Crystal, Space group, Case, Functional, Largest shift of a host atom [Å]
Ga6PAs2Sb3, Pm, "neutral interstitial P (P_i), 24-atom cell", PBE, 1.117
BeNi intermetallic, P4/mmm, "neutral H interstitial defect (H_i), under -0.8% of biaxial strain in the (001) plane, 32-atom cell", PBEsol, 0.205
face-centered cubic Li, -, "neutral B interstitial defect (B_i), 36-atom cell", PBEsol, 0.694
MgV2O6, C2/m, "neutral O vacancy (3-fold site), 27-atom cell", r2SCAN, 0.264